Formula & Symmetry & Method & Elastic shear modulus [GPa] & Young's modulus E [GPa] \\
\hline
Na2 O8 Se2 Sn1 & R$\bar{3}$m & DFT-r2SCAN & 11 & 32 \\
Mo1 Ta1 W1 & Fmm2 & DFT-r2SCAN & 105 & 279 \\
Ag1 Ga1 Se5 Zn3 & P1 & r²SCAN+rVV10 & 24 & 65 \\
BiInS2 & R-3m & DFT-r2SCAN & 22 & 55 \\